| crystal | case | method | remark | result |
|---|---|---|---|---|
| amorphous InGaZnO<sub>4</sub> (a-InGaZnO<sub>4</sub>) | In atom (bonded to 5 O; 3.69 Å from the defect) at an O vacancy with one H 4.0 Å away (charge -1; as H on metal; the missing O was bonded to 1 In, 1 Ga and 1 Zn; the metals nearest to the vacant site are Ga at 1.4 Å, In at 1.7 Å, Zn at 2.2 Å, Zn at 3.3 Å and In at 3.5 Å) | r²SCAN | such values missed their lab check, which had only other elements; a learned potential made the glass; metals trap two of the electrons, and in HSE06 such forms are almost never as stable as charge +1 | quadrupole coupling C_Q of ¹¹⁵In 271 MHz; field-gradient asymmetry η 0.34 |
| Ni(cyclo[C(CHCH3)CHCHCHCH])(EtCp) adsorbed on Ni/Si-terminated NiSi(111) precovered with 1.3 (EtCp) per nm² | 1.54 nm² cell | rev-vdW-DF2 | - | net Bader charge on the adsorbate -1.96 e; work function change on adsorption 0.04 eV; highest harmonic wavenumber of the adsorbate 3174 cm-1 |